formula  space group  case  method  remark  isotropic ⁸⁹Y hyperfine coupling a [MHz]  axial ⁸⁹Y hyperfine coupling b (A∥ = a + 2b) [MHz]
monoclinic HfO2  P21/c  W on Hf's site next to Y on Hf's site, charge 0, spin 1/2, about C1 symmetry, nucleus: Y with 7 O at 2.16 to 2.35 Å, part of the defect, 3.31 Å from the atom with the most spin  hybrid DFT (HSE06)  hardly checked against measurements for such a metal; the isotropic part lacks core polarization  -4.04  -0.33
cubic Y2O3  Ia-3  Al on Y's site next to Al on Y's site, charge -1, spin 1/2, on the Y site with 6 O at a mean 2.28 Å and the Y site with 6 O at a mean 2.28 Å, about C1 symmetry, nucleus: Y with 6 O at 2.24 to 2.39 Å, 3.83 Å from the atom with the most spin  hybrid DFT (HSE06)  hardly checked against measurements for such a metal; the orbital term is left out, and may be large; the isotropic part lacks core polarization  -19.8  -2.36
wurtzite AlN  P63mc  Li on Al's site next to Y on Al's site, charge -1, spin 1/2, about Cs symmetry, nucleus: Y with 5 N at 2.15 to 2.70 Å, part of the defect, 2.16 Å from the atom with the most spin  DD-PBE0 on HSE06 geometries  the isotropic part lacks core polarization  -8.19  -5.77